Computed values

crystal, space group, case, theory, remark, result, expt.
Ga3Al2As4Sb, "Cm, no. 8", -, HISS, -, V/N 23.7 Å3/atom, -
Ba2OTe, "P4/nmm, no. 129", +3% shear strain between [001] and [100], DFT (PBEsol), -, ε(0) 17.3, -
In3AsS2, "Immm, no. 71", on the lattice of Sc3AsS2, r2SCAN meta-GGA, -, calculated band gap Eg 0.00 eV, -
RhPt2Zn, "Cmmm, no. 65", -, OFR2, -, density of states within about 0.2 eV of the Fermi energy 0.758 states/eV per atom; mean Fermi velocity ⟨vF⟩ 5.182 10⁵ m/s, -
PbZn4SeTe4, "R3m, no. 160", on the lattice of CdZn4SeTe4, PET-OMat-S (machine-learned potential), without LO-TO splitting, highest Γ-point phonon frequency 217 cm⁻¹, -
LiScAuGa, F-43m, -, GW (G₀W₀@r2SCAN), -, calculated smallest direct gap 1.486 eV, -
InBY4Sb6, "Cm, no. 8", -, r2SCAN meta-GGA, without LO-TO splitting, highest Γ-point phonon frequency 440 cm⁻¹, -
Au2AgAl, "Immm, no. 71", -, SevenNet-0 (machine-learned potential), without LO-TO splitting, highest Γ-point phonon frequency 224 cm⁻¹, -
dialuminum tritelluride, "Cm, no. 8", -, DFT (PBEsol), -, unit cell dimension a 7.313 Å; lattice parameter b 12.50 Å; unit-cell parameter c 4.149 Å; density 4.643 g/cm^3; average nearest-neighbor distance 2.595 Å; average distance from Al to its 4 nearest neighbors 2.638 Å, "Al2Te3 (hexagonal, P63mc): density = 4.5 g/cm³"
CaO2, Pna21, -2% biaxial strain in the (001) plane, r2SCAN+D3(BJ)-ATM, -, lowest zone-center optical phonon frequency (negative if imaginary) 137.3 cm⁻¹; ⟨ε∞⟩ 3.251; long-wavelength refractive index n∞ averaged over polarisation directions 1.803, "unstrained CaO2 (tetragonal, I4/mmm): refractive index = 1.895 (at 589 nm)"
MgLa2HfO6, "R-3, no. 148", -, r2SCAN meta-GGA, -, V/N 13.0 Å3/atom, -
HfNbMo2, Fm-3m, -, DFT (PBEsol), "doubtful: the k-mesh, or the interpolation on it, may be too coarse", lowest zone-center optical phonon frequency (negative if imaginary) 177.5 cm⁻¹, -
AZTS, "I-4, no. 82", -, r2SCAN meta-GGA, without LO-TO splitting, highest Γ-point phonon frequency 340 cm⁻¹, -
Y2IrNi3, "R-3m, no. 166", -, DFT (PBEsol), -, density of states within about 0.2 eV of the Fermi energy 0.909 states/eV per atom; Hill shear modulus 57.98 GPa; VRH-averaged elastic modulus E 154.6 GPa; elastic stiffness coefficient c11 230.8 GPa; elastic stiffness coefficient c12 121.4 GPa; elastic stiffness coefficient c13 108.9 GPa, -
Mg3CdTe4, "P-43m, no. 215", -1.5% uniaxial strain along [111], r2SCAN meta-GGA, -, total energy per atom referenced to zero strain 1.227 meV atom⁻¹; axial stress under uniaxial loading (tensile positive) -0.735 GPa, -
Ag2HgGeS2Te2, "C2, no. 5", -3% uniaxial strain along [010], r2SCAN meta-GGA, without LO-TO splitting, highest Γ-point phonon frequency 357 cm⁻¹, -